Simulation summary

At the HSE06+D3 level, trigonal zinc gallium sulfide (ZnGa2S4) (space group P-3m1) shows an average electron effective mass of 0.26 m₀.

According to HLE17, tetragonal ordered CsMg0.5Cd0.5P (space group P-4m2) has an average electron effective mass of 0.28 m₀.

At the r²SCAN level, monoclinic LaBi3Mo4N12 (space group C2) shows an average electron effective mass of 1.26 m₀.

According to r²SCAN+D3(BJ), trigonal ordered Ga0.625Al0.375Se0.875S0.125 (space group P3m1) (1.5 GPa) has an average electron effective mass of 0.60 m₀.